1. Cu$_{2}$BaSi (#166), (10-11) face, terminated by Cu over Ba: DFT-r2SCAN E$_{vac}$ − E$_{F}$ 2.9 eV
2. BaSc2Bi2S (P4/mmm), (101) surface, ending in half a plane of ScS over Bi: r2SCAN+rVV10 E$_{vac}$ − E$_{F}$ 3.6 eV
3. ruthenium monoarsenide (#62), (100) face, terminated by a half-occupied layer of Ru over As: DFT-r2SCAN E$_{vac}$ − E$_{F}$ 3.6 eV
4. ThPS (#129), (100) face, terminated by ThPS over ThPS: DFT-r2SCAN E$_{vac}$ − E$_{F}$ 4.2 eV
5. Zn$_{3}$Hf$_{2}$Mg (#123), (101) face, terminated by Mg (out of MgZn) over HfZn: DFT-r2SCAN E$_{vac}$ − E$_{F}$ 3.7 eV
6. C14 Co$_{2}$Ta, (10-11) face, terminated by 2 Co over Co: DFT-r2SCAN E$_{vac}$ − E$_{F}$ 4.6 eV
7. AuMg$_{2}$Ca (#63), (100) face, terminated by AuMg2Ca over AuMg2Ca: DFT-r2SCAN E$_{vac}$ − E$_{F}$ 3.3 eV
8. AuSn4 (I41/a), (101) surface, ending in Sn over Sn, Sn, Sn and Au: DFT-r2SCAN E$_{vac}$ − E$_{F}$ 4.3 eV